DFT results

PdPt2Ni3Ge2Si (Pm) by DFT (PBEsol) -> avg. distance from Pt to its 11 NNs 2.712 Å, avg. distance from Pd to its 11 NNs 2.709 Å